DFT-PBEsol run on RuCo3Si4 (No. 146), uniaxial strain ε = -4.5% along [1-100] finished: magnetization M = 0.1 μB/atom
HSE06@PBE run on Pb2CaI6 (No. 156) finished: calculated bandgap energy = 3.0 eV
DFT-PBE run on LaLuAl2O6 (R32) finished: mean atomic volume = 11 Å^3/atom
DFT (LDA) run on TlCu4Se3 (No. 123), uniaxial strain ε = -3% along [001] finished: near-Fermi-level density of states (DOS, window half-width ≈ 0.2 eV) = 0.348 states/eV per atom, elastic strain energy = 2.252 meV atom⁻¹, σ_uniaxial (tensile > 0) = -1.019 GPa